Computed values

* cubic calcium strontium germanide CaSrGe (space group F-43m): PET-OMat-S (machine-learned potential) incompressibility 31 GPa